Simulation summary

r2SCAN+rVV10 gives CaGeSe₂ in R3̄m a ρ of 4.64 g/cm3, an energy relative to competing phases of 110 meV/atom and a crystal binding energy relative to isolated atoms of 4.10 eV atom⁻¹.